We ran PET-OMAD-S (machine-learned potential) on Mg3ZnSe4 (R-3m, no. 166) and found that its lowest optical phonon at the zone centre (negative if imaginary) is 50.40 cm⁻¹.

We ran SCAN0 on Pb5SSe3Te (R3m, no. 160) and found that its calculated band gap is 1.61 eV.